Crystal	Symmetry	System	Functional	Remark	Result
HfPtNiIn	-	(110) film, about 9 Å thick	hybrid DFT (HSE06)	-	density of states within about 0.2 eV of the Fermi level 0.449 states/eV per atom
BaGdO2(11-20) slab	R-3m, no. 166	d_slab = 5.3 Å	DFT (PBEsol)	-	density of states within about 0.2 eV of the Fermi level 0.594 states/eV per atom; spin polarisation near the Fermi level -18.73 %; largest spin moment on one atom 6.851 μB
Pt2Pd2Ni5	C2/m	(001) surface, 11.0 Å film	HISS	doubtful: the run may have ended in a false, metastable or unconverged electronic or spin state	density of states within about 0.2 eV of the Fermi level 0.256 states/eV per atom; spin polarisation near the Fermi level -8.78 %; largest spin moment on one atom 1.516 μB
PdAu4Al	Amm2	(010) surface, 8.0 Å film	DFT (PBEsol)	-	density of states within about 0.2 eV of the Fermi level 0.423 states/eV per atom
Nb4NiP(101) slab	P4/mcc, no. 124	d_slab = 3.8 Å	hybrid DFT (HSE06)	-	density of states within about 0.2 eV of the Fermi level 0.672 states/eV per atom
Ag4Zn5Al(110) slab	P4/mmm, no. 123	d_slab = 3.9 Å	DFT-LDA	doubtful	density of states within about 0.2 eV of the Fermi level 0.313 states/eV per atom
La3Pt4Ge2	C2/m, no. 12	-	DFT (PBEsol)	-	density of states within about 0.2 eV of the Fermi level 0.668 states/eV per atom
Ba2TaAs3	Cmcm	(100) surface, 19.2 Å film	DFT (PBEsol)	doubtful	density of states within about 0.2 eV of the Fermi level 0.299 states/eV per atom
CuSn4	P4/nbm	(100) surface, 9.4 Å film	DFT (r2SCAN)	-	density of states within about 0.2 eV of the Fermi level 0.473 states/eV per atom
Ti3Pd4In2(10-10) slab	P-3m1, no. 164	d_slab = 7.7 Å	hybrid DFT (HSE06)	-	density of states within about 0.2 eV of the Fermi level 0.485 states/eV per atom; spin polarisation near the Fermi level -2.40 %; largest spin moment on one atom 1.007 μB
LaZnSi	P63/mmc, no. 194	-	r2SCAN+rVV10	-	density of states within about 0.2 eV of the Fermi level 0.634 states/eV per atom
Ru4NiSi5	C2/m, no. 12	-	DFT-LDA	-	density of states within about 0.2 eV of the Fermi level 0.530 states/eV per atom